Simulation summary

## hydroxylated m-HfO2(-111) with terminal and bridging OH coverages of 2.3 and 2.3 nm⁻², surface Hf atom (bonded to 7 O; 1.8 Å below the adsorbate-free surface's top heavy atom) beside intact adsorbed TaF5, coverage 0.76 × 10¹⁴ cm⁻²
r2SCAN ΔSCF on r2SCAN+rVV10 geometries results
remark: its lab check passed, but had no case like this; partly dissociated, with a bond stretched by over 18%; its calibration, in a metal, may not carry over; a bond of the surface opens; less sure for a transition metal in a compound
Hf 4f7/2 core ionization energy (relative to the vacuum level of the surface with no adsorbate, calibrated using one experimental peak): 21.32 eV